{"formula": "ordered Au₂Sn₀.₅Si₀.₂₅Ge₀.₂₅Sb", "sg": "C2/m, #12", "xc": "LDA", "remark": "doubtful: it includes the strain energy of another functional's geometry", "energy of mixing from Au4SnGeSb2 and Au4SnSiSb2 in the Imma structure [meV/atom]": 0.172}